[HISS] C2 In1 K1 O6 (R-3), +1.6% (0001) biaxial strain: theoretical min. direct gap = 7.086 eV, strain energy = 2.652 meV per atom, average in-plane stress (tensile positive) = 2.088 GPa
[HSE06] Ag2 K2 S4 Th1 (C2/m): theoretical min. direct gap = 2.445 eV
[PBEsol] strontium orthogermanate (Sr2GeO4) (Ama2), (010) biaxial strain, ε∥ = -3%, ε⊥ = 0: theoretical min. direct gap = 3.320 eV
[HISS] Cd1 Pb1 S3 Sn1 (P3m1): theoretical min. direct gap = 1.116 eV, directionally averaged hole effective mass (harmonic mean) = 0.443 m_0
[r2SCANh] ordered Ga0.2Al0.8N (Imm2), uniaxial strain ∥ [100]: +1%, transverse dimensions constant: theoretical min. direct gap = 4.501 eV
[PBEsol] Al3 In1 N6 Sc2 (P-3m1), +0.8% (0001) biaxial strain: theoretical min. direct gap = 1.964 eV
[HSE06] B1 magnesium selenide, uniaxial strain ∥ [111]: -3%, transverse dimensions constant: theoretical min. direct gap = 3.611 eV, strain energy = 7.790 meV per atom, uniaxial stress (tension positive) = -4.110 GPa; vs observed: unstrained MgSe (zincblende, F-43m): band gap = 4.0 eV
[DD-r2SCANH] ordered Mg0.5Zn0.5Te (P-4m2), uniaxial [001] strain of +1.2%: theoretical min. direct gap = 2.833 eV
[WC] Sr2ScBiO6 (I4/m): theoretical min. direct gap = 2.084 eV
[evGW@r2SCAN] Cu2CdGeSe3Te (Cm), +0.5% uniaxial strain along [010]: theoretical min. direct gap = 0.263 eV
[r2SCAN] vacancy-ordered double perovskite rubidium hexabromostannate(IV), +0.75% (001) biaxial strain: theoretical min. direct gap = 1.677 eV
[TASK] Hf2 Ir1 O8 Ta1 (Cmm2): theoretical min. direct gap = 1.648 eV
[DD-PBE0] Au1 Cl4 K5 (C2/m): theoretical min. direct gap = 5.501 eV
[BLYP+D3(BJ)] Bi2 Ca1 O6 (P-31m), (0001) biaxial strain, ε∥ = +1%, ε⊥ = 0 (remark: doubtful: it relaxed to a cell whose proportions differ from the given one's by over 8%): theoretical min. direct gap = 0.254 eV
[r2SCAN+D4+SOC] Cd2 K1 Mg2 Sb3 (R-3m): theoretical min. direct gap = 0.411 eV
[GLLB-SC] MgSn2O5 (Cmcm): theoretical min. direct gap = 4.350 eV